Calculated properties

unimolecular rate theory on r2SCAN-D4//PBE0-D3(BJ) run on gaseous H2, 10 Pa in 100 Pa of N2 (remark: the same calculation in ωB97M-V missed its lab check on main-group rates) finished: log10 of an upper bound on the total one-step unimolecular decomposition rate in s⁻¹ (100 °C) = -51.9, log10 of an upper bound on the total one-step unimolecular decomposition rate in s⁻¹ (200 °C) = -39.4, log10 of an upper bound on the total one-step unimolecular decomposition rate in s⁻¹ (300 °C) = -31.3, log10 of an upper bound on the total one-step unimolecular decomposition rate in s⁻¹ (400 °C) = -25.6
unimolecular rate theory on ωB97M-V//PBE0-D3(BJ) run on gaseous AlF, 10 Pa in 100 Pa of N2 (remark: this method missed its lab check on main-group rates) finished: log10 of an upper bound on the total one-step unimolecular decomposition rate in s⁻¹ (100 °C) = -87.6, log10 of an upper bound on the total one-step unimolecular decomposition rate in s⁻¹ (200 °C) = -67.6, log10 of an upper bound on the total one-step unimolecular decomposition rate in s⁻¹ (300 °C) = -54.7, log10 of an upper bound on the total one-step unimolecular decomposition rate in s⁻¹ (400 °C) = -45.6
unimolecular rate theory on ωB97M(2)//PBE0-D3(BJ) run on gaseous SiClI3, 10 Pa in 100 Pa of N2 (remark: the same calculation in ωB97M-V missed its lab check on main-group rates) finished: log10 of an upper bound on the total one-step unimolecular decomposition rate in s⁻¹ (100 °C) = -23.1, log10 of an upper bound on the total one-step unimolecular decomposition rate in s⁻¹ (200 °C) = -15.2, log10 of an upper bound on the total one-step unimolecular decomposition rate in s⁻¹ (300 °C) = -10.3, log10 of an upper bound on the total one-step unimolecular decomposition rate in s⁻¹ (400 °C) = -6.9, temperature at which an upper bound on the total one-step unimolecular decomposition rate reaches 0.01 s⁻¹ = 635 °C
unimolecular rate theory on ωB97M-V//PBE0-D3(BJ) run on gaseous CHCCCH, 10 Pa in 100 Pa of N2 (remark: this method missed its lab check on main-group rates; faster routes may be missing) finished: log10 of an upper bound on the total one-step unimolecular decomposition rate in s⁻¹ (100 °C) = -58.1, log10 of an upper bound on the total one-step unimolecular decomposition rate in s⁻¹ (200 °C) = -42.1, log10 of an upper bound on the total one-step unimolecular decomposition rate in s⁻¹ (300 °C) = -31.8, log10 of an upper bound on the total one-step unimolecular decomposition rate in s⁻¹ (400 °C) = -24.5
unimolecular rate theory on CCSD(T)//PBE0-D3(BJ) run on gaseous HfF4, 10 Pa in 100 Pa of N2 (remark: the same calculation in ωB97M-V missed its lab check on main-group rates; faster routes may be missing) finished: log10 of an upper bound on the total one-step unimolecular decomposition rate in s⁻¹ (100 °C) = -78.3, log10 of an upper bound on the total one-step unimolecular decomposition rate in s⁻¹ (200 °C) = -57.0, log10 of an upper bound on the total one-step unimolecular decomposition rate in s⁻¹ (300 °C) = -43.9, log10 of an upper bound on the total one-step unimolecular decomposition rate in s⁻¹ (400 °C) = -35.0
unimolecular rate theory on r2SCAN-D4//PBE0-D3(BJ) run on gaseous W((CH3)3CN)2(N(CH3)2)2, 10 Pa in 100 Pa of N2 (remark: the same calculation in ωB97M-V missed its lab check on main-group rates) finished: log10 of an upper bound on the total one-step unimolecular decomposition rate in s⁻¹ (100 °C) = -15.7, log10 of an upper bound on the total one-step unimolecular decomposition rate in s⁻¹ (200 °C) = -8.5, log10 of an upper bound on the total one-step unimolecular decomposition rate in s⁻¹ (300 °C) = -3.6, log10 of an upper bound on the total one-step unimolecular decomposition rate in s⁻¹ (400 °C) = -0.1, temperature at which an upper bound on the total one-step unimolecular decomposition rate reaches 0.01 s⁻¹ = 340 °C
unimolecular rate theory on PBE0-D3(BJ) run on gaseous AlF2I, 10 Pa in 100 Pa of N2 (remark: the same calculation in ωB97M-V missed its lab check on main-group rates) finished: log10 of an upper bound on the total one-step unimolecular decomposition rate in s⁻¹ (100 °C) = -32.2, log10 of an upper bound on the total one-step unimolecular decomposition rate in s⁻¹ (200 °C) = -22.8, log10 of an upper bound on the total one-step unimolecular decomposition rate in s⁻¹ (300 °C) = -16.8, log10 of an upper bound on the total one-step unimolecular decomposition rate in s⁻¹ (400 °C) = -12.6
unimolecular rate theory on r2SCAN-D4//PBE0-D3(BJ) run on gaseous CH4, 10 Pa in 100 Pa of N2 (remark: the same calculation in ωB97M-V missed its lab check on main-group rates) finished: log10 of an upper bound on the total one-step unimolecular decomposition rate in s⁻¹ (100 °C) = -45.4, log10 of an upper bound on the total one-step unimolecular decomposition rate in s⁻¹ (200 °C) = -33.2, log10 of an upper bound on the total one-step unimolecular decomposition rate in s⁻¹ (300 °C) = -25.2, log10 of an upper bound on the total one-step unimolecular decomposition rate in s⁻¹ (400 °C) = -19.6
unimolecular rate theory on r2SCAN-D4//PBE0-D3(BJ) run on gaseous Al(Me-amd)(CH3)2, 10 Pa in 100 Pa of N2, Me-amd: N,N'-dimethylacetamidinate (remark: the same calculation in ωB97M-V missed its lab check on main-group rates) finished: log10 of an upper bound on the total one-step unimolecular decomposition rate in s⁻¹ (100 °C) = -19.0, log10 of an upper bound on the total one-step unimolecular decomposition rate in s⁻¹ (200 °C) = -12.0, log10 of an upper bound on the total one-step unimolecular decomposition rate in s⁻¹ (300 °C) = -7.4, log10 of an upper bound on the total one-step unimolecular decomposition rate in s⁻¹ (400 °C) = -4.2, temperature at which an upper bound on the total one-step unimolecular decomposition rate reaches 0.01 s⁻¹ = 485 °C
unimolecular rate theory on ωB97M(2)//PBE0-D3(BJ) run on gaseous Si(CH3)3(N(C(CH3)(NCH3))(CH3)), 10 Pa in 100 Pa of N2 (remark: the same calculation in ωB97M-V missed its lab check on main-group rates; faster routes may be missing) finished: log10 of an upper bound on the total one-step unimolecular decomposition rate in s⁻¹ (100 °C) = -25.3, log10 of an upper bound on the total one-step unimolecular decomposition rate in s⁻¹ (200 °C) = -16.9, log10 of an upper bound on the total one-step unimolecular decomposition rate in s⁻¹ (300 °C) = -10.8, log10 of an upper bound on the total one-step unimolecular decomposition rate in s⁻¹ (400 °C) = -6.3, temperature at which an upper bound on the total one-step unimolecular decomposition rate reaches 0.01 s⁻¹ = 530 °C
unimolecular rate theory on ωB97M-V//PBE0-D3(BJ) run on gaseous RhCl(PF3)2, 10 Pa in 100 Pa of N2 (remark: this method missed its lab check on main-group rates; faster routes may be missing) finished: log10 of an upper bound on the total one-step unimolecular decomposition rate in s⁻¹ (100 °C) = -8.5, log10 of an upper bound on the total one-step unimolecular decomposition rate in s⁻¹ (200 °C) = -2.6, log10 of an upper bound on the total one-step unimolecular decomposition rate in s⁻¹ (300 °C) = 1.2, log10 of an upper bound on the total one-step unimolecular decomposition rate in s⁻¹ (400 °C) = 3.9, temperature at which an upper bound on the total one-step unimolecular decomposition rate reaches 0.01 s⁻¹ = 215 °C
unimolecular rate theory on CCSD(T)//PBE0-D3(BJ) run on gaseous AlH3(N(CH3)3), 10 Pa in 100 Pa of N2 (remark: the same calculation in ωB97M-V missed its lab check on main-group rates) finished: log10 of an upper bound on the total one-step unimolecular decomposition rate in s⁻¹ (100 °C) = -1.6, log10 of an upper bound on the total one-step unimolecular decomposition rate in s⁻¹ (200 °C) = 2.1, log10 of an upper bound on the total one-step unimolecular decomposition rate in s⁻¹ (300 °C) = 4.1, log10 of an upper bound on the total one-step unimolecular decomposition rate in s⁻¹ (400 °C) = 5.3, temperature at which an upper bound on the total one-step unimolecular decomposition rate reaches 0.01 s⁻¹ = 90 °C
unimolecular rate theory on PBE0-D3(BJ) run on gaseous TaH3Cp2, 10 Pa in 100 Pa of N2 (remark: the same calculation in ωB97M-V missed its lab check on main-group rates; the fastest channel needs a change of spin, so may be far slower) finished: log10 of an upper bound on the total one-step unimolecular decomposition rate in s⁻¹ (100 °C) = -0.2, log10 of an upper bound on the total one-step unimolecular decomposition rate in s⁻¹ (200 °C) = 3.6, log10 of an upper bound on the total one-step unimolecular decomposition rate in s⁻¹ (300 °C) = 5.7, log10 of an upper bound on the total one-step unimolecular decomposition rate in s⁻¹ (400 °C) = 6.4, temperature at which an upper bound on the total one-step unimolecular decomposition rate reaches 0.01 s⁻¹ = 65 °C
unimolecular rate theory on CCSD(T)//PBE0-D3(BJ) run on gaseous AlClF2, 10 Pa in 100 Pa of N2 (remark: the same calculation in ωB97M-V missed its lab check on main-group rates) finished: log10 of an upper bound on the total one-step unimolecular decomposition rate in s⁻¹ (100 °C) = -53.2, log10 of an upper bound on the total one-step unimolecular decomposition rate in s⁻¹ (200 °C) = -39.2, log10 of an upper bound on the total one-step unimolecular decomposition rate in s⁻¹ (300 °C) = -30.2, log10 of an upper bound on the total one-step unimolecular decomposition rate in s⁻¹ (400 °C) = -23.9
unimolecular rate theory on CCSD(T)//PBE0-D3(BJ) run on gaseous SiI2, 10 Pa in 100 Pa of N2 (remark: the same calculation in ωB97M-V missed its lab check on main-group rates) finished: log10 of an upper bound on the total one-step unimolecular decomposition rate in s⁻¹ (100 °C) = -27.0, log10 of an upper bound on the total one-step unimolecular decomposition rate in s⁻¹ (200 °C) = -19.3, log10 of an upper bound on the total one-step unimolecular decomposition rate in s⁻¹ (300 °C) = -14.4, log10 of an upper bound on the total one-step unimolecular decomposition rate in s⁻¹ (400 °C) = -10.9
unimolecular rate theory on PBE0-D3(BJ) run on gaseous Al(CH3)Br2, 10 Pa in 100 Pa of N2 (remark: the same calculation in ωB97M-V missed its lab check on main-group rates) finished: log10 of an upper bound on the total one-step unimolecular decomposition rate in s⁻¹ (100 °C) = -28.0, log10 of an upper bound on the total one-step unimolecular decomposition rate in s⁻¹ (200 °C) = -18.5, log10 of an upper bound on the total one-step unimolecular decomposition rate in s⁻¹ (300 °C) = -12.5, log10 of an upper bound on the total one-step unimolecular decomposition rate in s⁻¹ (400 °C) = -8.4, temperature at which an upper bound on the total one-step unimolecular decomposition rate reaches 0.01 s⁻¹ = 675 °C
unimolecular rate theory on ωB97M(2)//PBE0-D3(BJ) run on gaseous CH3N(CH3)CHCHN(CH3)CH3, 10 Pa in 100 Pa of N2 (remark: the same calculation in ωB97M-V missed its lab check on main-group rates; faster routes may be missing) finished: log10 of an upper bound on the total one-step unimolecular decomposition rate in s⁻¹ (100 °C) = -15.1, log10 of an upper bound on the total one-step unimolecular decomposition rate in s⁻¹ (200 °C) = -7.7, log10 of an upper bound on the total one-step unimolecular decomposition rate in s⁻¹ (300 °C) = -2.9, log10 of an upper bound on the total one-step unimolecular decomposition rate in s⁻¹ (400 °C) = 0.5, temperature at which an upper bound on the total one-step unimolecular decomposition rate reaches 0.01 s⁻¹ = 325 °C
unimolecular rate theory on r2SCAN-D4//PBE0-D3(BJ) run on gaseous Ru(EtCp)2, 10 Pa in 100 Pa of N2 (remark: the same calculation in ωB97M-V missed its lab check on main-group rates) finished: log10 of an upper bound on the total one-step unimolecular decomposition rate in s⁻¹ (100 °C) = -22.2, log10 of an upper bound on the total one-step unimolecular decomposition rate in s⁻¹ (200 °C) = -13.3, log10 of an upper bound on the total one-step unimolecular decomposition rate in s⁻¹ (300 °C) = -7.5, log10 of an upper bound on the total one-step unimolecular decomposition rate in s⁻¹ (400 °C) = -3.5, temperature at which an upper bound on the total one-step unimolecular decomposition rate reaches 0.01 s⁻¹ = 445 °C
unimolecular rate theory on r2SCAN-D4//PBE0-D3(BJ) run on gaseous RuOF4, 10 Pa in 100 Pa of N2 (remark: the same calculation in ωB97M-V missed its lab check on main-group rates) finished: log10 of an upper bound on the total one-step unimolecular decomposition rate in s⁻¹ (100 °C) = -27.1, log10 of an upper bound on the total one-step unimolecular decomposition rate in s⁻¹ (200 °C) = -17.9, log10 of an upper bound on the total one-step unimolecular decomposition rate in s⁻¹ (300 °C) = -12.1, log10 of an upper bound on the total one-step unimolecular decomposition rate in s⁻¹ (400 °C) = -8.2, temperature at which an upper bound on the total one-step unimolecular decomposition rate reaches 0.01 s⁻¹ = 675 °C
unimolecular rate theory on ωB97M-V//PBE0-D3(BJ) run on gaseous Ru(C6H6)(chd), 10 Pa in 100 Pa of N2, chd: 1,3-cyclohexadiene (remark: this method missed its lab check on main-group rates; faster routes may be missing; unsure, as CCSD(T) disagrees) finished: log10 of an upper bound on the total one-step unimolecular decomposition rate in s⁻¹ (100 °C) = -22.8, log10 of an upper bound on the total one-step unimolecular decomposition rate in s⁻¹ (200 °C) = -14.0, log10 of an upper bound on the total one-step unimolecular decomposition rate in s⁻¹ (300 °C) = -8.3, log10 of an upper bound on the total one-step unimolecular decomposition rate in s⁻¹ (400 °C) = -4.3, temperature at which an upper bound on the total one-step unimolecular decomposition rate reaches 0.01 s⁻¹ = 475 °C
unimolecular rate theory on r2SCAN-D4//PBE0-D3(BJ) run on gaseous Al(MeCp)I2, 10 Pa in 100 Pa of N2 (remark: the same calculation in ωB97M-V missed its lab check on main-group rates) finished: log10 of an upper bound on the total one-step unimolecular decomposition rate in s⁻¹ (100 °C) = -14.0, log10 of an upper bound on the total one-step unimolecular decomposition rate in s⁻¹ (200 °C) = -8.3, log10 of an upper bound on the total one-step unimolecular decomposition rate in s⁻¹ (300 °C) = -4.7, log10 of an upper bound on the total one-step unimolecular decomposition rate in s⁻¹ (400 °C) = -2.0, temperature at which an upper bound on the total one-step unimolecular decomposition rate reaches 0.01 s⁻¹ = 400 °C
unimolecular rate theory on CCSD(T)//PBE0-D3(BJ) run on gaseous cyclo[C(CH3)(SiH3)CHCHCHCH], 10 Pa in 100 Pa of N2 (remark: the same calculation in ωB97M-V missed its lab check on main-group rates; faster routes may be missing) finished: log10 of an upper bound on the total one-step unimolecular decomposition rate in s⁻¹ (100 °C) = -19.6, log10 of an upper bound on the total one-step unimolecular decomposition rate in s⁻¹ (200 °C) = -11.4, log10 of an upper bound on the total one-step unimolecular decomposition rate in s⁻¹ (300 °C) = -6.1, log10 of an upper bound on the total one-step unimolecular decomposition rate in s⁻¹ (400 °C) = -2.3, temperature at which an upper bound on the total one-step unimolecular decomposition rate reaches 0.01 s⁻¹ = 410 °C
unimolecular rate theory on r2SCAN-D4//PBE0-D3(BJ) run on gaseous iPr-dad, 10 Pa in 100 Pa of N2, iPr-dad: 1,4-diisopropyl-1,4-diazabutadiene (remark: the same calculation in ωB97M-V missed its lab check on main-group rates; faster routes may be missing) finished: log10 of an upper bound on the total one-step unimolecular decomposition rate in s⁻¹ (100 °C) = -14.9, log10 of an upper bound on the total one-step unimolecular decomposition rate in s⁻¹ (200 °C) = -7.6, log10 of an upper bound on the total one-step unimolecular decomposition rate in s⁻¹ (300 °C) = -2.8, log10 of an upper bound on the total one-step unimolecular decomposition rate in s⁻¹ (400 °C) = 0.6, temperature at which an upper bound on the total one-step unimolecular decomposition rate reaches 0.01 s⁻¹ = 320 °C
unimolecular rate theory on ωB97M-V//PBE0-D3(BJ) run on gaseous RuO2, 10 Pa in 100 Pa of N2 (remark: this method missed its lab check on main-group rates; the fastest channel needs a change of spin, so may be far slower; spin-orbit coupling is treated only roughly) finished: log10 of an upper bound on the total one-step unimolecular decomposition rate in s⁻¹ (100 °C) = -61.6, log10 of an upper bound on the total one-step unimolecular decomposition rate in s⁻¹ (200 °C) = -46.6, log10 of an upper bound on the total one-step unimolecular decomposition rate in s⁻¹ (300 °C) = -36.8, log10 of an upper bound on the total one-step unimolecular decomposition rate in s⁻¹ (400 °C) = -30.0